Simulation summary

binary-encounter-Bethe (BEB) theory on Hartree-Fock orbitals with an ωB97M-V threshold run on gaseous WCl5(SMe), name: pentachloro(methanethiolato)tungsten (remark: not checked against measurements; Hartree-Fock's electronic state may differ from DFT's) finished: peak total electron-impact ionization cross section = 24.8 Å², electron energy at the peak of the ionization cross section = 72 eV
DD-PBE0 on HSE06 geometries run on α-quartz SiO2 (P3221), N on O's site next to Sn on Si's site, charge 0, spin 1/2, about C1 symmetry, nucleus: O with 1 Si at 1.60 Å and 1 Sn at 1.92 Å, 3.12 Å from the atom with the most spin finished: isotropic ¹⁷O hyperfine coupling a = -4.13 MHz, axial ¹⁷O hyperfine coupling b (A∥ = a + 2b) = -1.60 MHz, quadrupole coupling eQVzz/h of ¹⁷O = -5.77 MHz, net spin on the atom (in its Voronoi cell) = 0.008 electrons
HSE06 on r2SCAN geometries run on amorphous-phase Ga2O3, Ga atom (neighbours O at 1.86, 1.92 and 1.94 Å; H at 1.54 Å; nearest metal Ga at 3.16 Å; 1.54 Å from the defect) at an O vacancy holding one H (charge +1; as H on metal; the missing O was bonded to 3 Ga; nearest metals Ga at 1.7 Å, Ga at 2.5 Å, Ga at 2.6 Å, Ga at 3.6 Å and Ga at 3.6 Å) (remark: such values missed their lab check; a learned potential made the glass; includes a lasting rearrangement of the glass) finished: quadrupole coupling C_Q of ⁷¹Ga = -31.2 MHz, field-gradient asymmetry η = 0.52
r²SCAN run on F on O's site in amorphous InGaZnO4 of low density (5.24 g/cm³), mean over sites, Fermi level at the conduction band minimum, against ½F2 and ½O2 (remark: a learned potential made the glass; not checked against measurements; some of its traps are shallow in r2SCAN, and may ionise in a larger cell) finished: formation energy (charge -1) = 0.41 eV
r2SCAN+rVV10 run on Hf(NEtMe)4 adsorbed on Si(100)-(2×1), with one H on each dimer atom, coverage 0.42 per nm², intact finished: shortest nonbonded distance from adsorbate Hf to surface H = 3.57 Å
a mean-field microkinetic model on RPBE//rev-vdW-DF2 (worse than guessing on published processes) run on W((CH3)3CN)2(N(CH3)2)2/SiH3Cl thermal ALD process for WSi2 on the Si-terminated (112) surface of tetragonal WSi2, doses: 10 Pa for 2 s then 100 Pa for 10 s, with 5 s purges (remark: this model missed its lab check; growth from the precursor alone may be false; the model has no sink for the precursor's carbon, so any that stays limits growth; saturation is unsure, as dense layers rebuild the surface; no growth of WSi2; that may be false, as this functional puts deposition too far uphill) finished: net Si growth per cycle (400 °C) = 0.00 atoms/nm², net W growth per cycle (400 °C) = 0.00 atoms/nm²
RPBE//r2SCAN+rVV10 run on In0.5Ga0.5As (110) surface, no adsorbates, etch step *AsH2 + *AsH → *As + AsH3(g) (AsH3 forming from AsH2 and a neighbouring AsH; once the site has reacted with 3 HF), 1.46 nm² cell (remark: not checked against measurements; the alloy is an ordered stand-in; the initial surface may have a lower form) finished: reaction energy (to the separated products) = 0.70 eV, reaction energy (to the adsorbed products, before desorption) = 0.47 eV
HSE06 on r2SCAN geometries run on In-Ga-O in the amorphous phase (In:Ga at. ratio 3:1), O atom (bonded to 4 In at 2.13 to 2.32 Å), defect-free, quenched sample 1 (remark: such values missed their lab check; a learned potential made the glass) finished: quadrupole coupling C_Q of ¹⁷O = -2.12 MHz
HSE06 + Boltzmann transport with a constant mean free path run on ScRuSi (Pnma), r2SCAN structure, axes b < a < c (remark: the same calculation in r2SCAN missed its lab check; so anisotropic that a polycrystal's value can lie far from the mean) finished: ordinary weak-field Hall coefficient at 295 K (negative if electron-like) (field along a) = 2.73 ×10⁻¹⁰ m³/C, ordinary weak-field Hall coefficient at 295 K (negative if electron-like) (field along b) = 6.32 ×10⁻¹⁰ m³/C, ordinary weak-field Hall coefficient at 295 K (negative if electron-like) (field along c) = 4.64 ×10⁻¹⁰ m³/C, ordinary weak-field Hall coefficient at 295 K (negative if electron-like) (averaged over directions) = 4.56 ×10⁻¹⁰ m³/C
r2SCAN+rVV10 run on OH-terminated amorphous Al2O3 (7.2 OH nm⁻²), reaction O-H* + RuO4 → O-RuO3(OH)*, 1.11 nm² cell (remark: this method missed its lab check on barriers; one patch of a glass that a learned potential made; other bonds change too; the slab has a lower form) finished: transition-state energy (relative to the separated reactants) = 0.37 eV
HSE run on polar orthorhombic HfO2 (Pca21, No. 29), W-for-Hf substitution, in its lowest form at each charge (remark: the supercell may bias an open shell's anisotropy; not checked against measurements) finished: lowest principal value of the elastic dipole (positive if it expands the crystal) (charge +1, Fermi level at the valence band top) = -8.7 eV, middle principal value of the elastic dipole (positive if it expands the crystal) (charge +1, Fermi level at the valence band top) = -6.7 eV, highest principal value of the elastic dipole (positive if it expands the crystal) (charge +1, Fermi level at the valence band top) = -3.5 eV
r2SCAN+rVV10 run on gaseous chlorine monofluoride (ClF), F atom (bonded to Cl), isolated molecule finished: bond length F-Cl = 1.63 Å
LAK on r2SCAN geometries run on amorphous In-Ga-Zn-O (In:Ga:Zn = 2:1:1), O atom (neighbours Zn at 2.05 Å (which has 4 O), In at 2.08 Å (5 O), In at 2.20 Å (5 O), In at 2.36 Å (6 O); 2.45 Å from the defect) at interstitial H (charge 0; as H on metal; nearest metals Zn at 1.7 Å, In at 2.1 Å, Zn at 2.6 Å, In at 2.8 Å and In at 3.0 Å) (remark: a learned potential made the glass; the structure isn't a minimum in HSE06; this form is never the stable one in HSE06) finished: net s spin on the atom (in its PAW sphere) = 0.005 electrons, net p spin on the atom (in its PAW sphere) = 0.140 electrons
TASK run on an O vacancy near the interface of amorphous Al2O3 on amorphous InGaZnO4, 5.1 Å into the amorphous Al2O3 from interface 2 (remark: one site in one model; shallow levels aren't counted; includes a wider rearrangement of the stack; a lower structure may be missing) finished: stable charge across the gap of amorphous InGaZnO4 = 2 e
RPBE//rev-vdW-DF2 run on the reaction Rh(CH2CHCH2)(CO)* → Rh(CO)* + CH2CHCH2* on Si-terminated MnP-type RhSi(011) (axes b < a < c) (remark: this method puts whole depositions too far uphill) finished: reaction energy (each species adsorbed separately) = 0.20 eV
BEEF-vdW on rescaled rev-vdW-DF2 geometries run on single oxygen atom substituted into the rhodium lattice 4.0 Å beneath the (110) face, O relaxes off the site (remark: the same calculation in rev-vdW-DF2 missed its lab check on pure metals) finished: substitution energy (O taken from gaseous H2O minus H2, Rh returned to solid Rh) = 3.50 eV, segregation energy (from the like site 5.2 Å deep, negative if this site is favored) = 0.03 eV
r2SCAN+rVV10//rev-vdW-DF2 run on CH3NH2(ads) → CH3NH(ads) + H(ads) on the Mo(110) surface (remark: not checked against measurements) finished: reaction energy (each species adsorbed separately) = -0.88 eV
LAK + Boltzmann transport with a constant mean free path run on ThCr2Si2-type ScCo2Si2, r2SCAN structure (remark: the same calculation in r2SCAN missed its lab check) finished: apparent carrier density from the size of the mean Hall coefficient at 295 K = 2.70 ×10²² cm⁻³, Hall mobility at 295 K per nm of mean free path = 1.58 cm²/(V s)
LC-ωPBE-D3(BJ)/SMD//B3LYP-D4 run on the aqueous cleavage of the Si-N bond of SiH2(NH2)-NHSiH3 (a cluster model of hydrogen-rich nitride or polysilazane) by HF, 3 further explicit waters, etchant at 1 mol/L, an alternative to the lowest path found, associative path (remark: this method missed its lab check; ωB97M-V's Si-N barriers are far below those from measured etch rates) finished: Gibbs energy barrier at 25 °C (largest rise from the reactants or any minimum reached first) = 71.0 kJ/mol
DFT-LDA run on rutile-type TiO2 with 2 substitutional Sr on the Ti sublattice and 2 vacancies on the O sublattice per 8-formula-unit cell, lowest arrangement found, stress-free, space group P1, the ideal rutile cell's axes a ≤ b (remark: the same calculation in PBEsol on the r2SCAN+rVV10 structure missed its lab check; the rutile cell is probably only metastable; the rutile cell is partly reconstructed; functionals give different forms of the rutile cell) finished: optical permittivity along a = 4.70, optical permittivity along b = 5.05, optical permittivity along c = 5.21
harmonic transition-state theory on RPBE//rev-vdW-DF2 run on reaction C2* → 2 C* on Ru(0001) precovered with 11.8 F per nm², 1.02 nm² cell (remark: the barrier may be too high, as the path starts above the reactants' lowest state) finished: log10 of the backward rate constant in s⁻¹ (300 °C, per site at unit coverages) = -3.0
GGA-PBEsol run on Au_4 cluster adsorbed on a freestanding MoS2 monolayer with a top-side S vacancy concentration of 1/16, lowest form found, unreacted with the surface (remark: the same calculation in r2SCAN+rVV10 missed its lab check) finished: energy per atom relative to the bulk metal = 0.99 eV, binding energy per atom against free atoms (positive if bound) = 2.74 eV
PBE0-D3(BJ)//ωB97X-D3(BJ) run on the gas-phase dissociative electron attachment e⁻ + ZnMe2(PH3) → ZnMe(PH3)⁻ (as loosely held pieces) + CH3 (remark: not checked against measurements) finished: thermochemical threshold energy at 0 K = 2.23 eV
rev-vdW-DF2//r2SCAN+rVV10 run on clean (10-10) face of GaN in which one indium atom occupies the nearest like surface site sharing no bond with the reaction site, reaction NH3(g) → NH2* + H* (dissociative adsorption; NH2 goes to the Ga atom and H to the N atom) at two bonded surface atoms (bare Ga and bare N), 1.32 nm² cell (remark: r2SCAN+rVV10 missed its lab check on barriers) finished: transition-state energy (relative to the separated reactants) = -0.63 eV, reverse barrier = 1.77 eV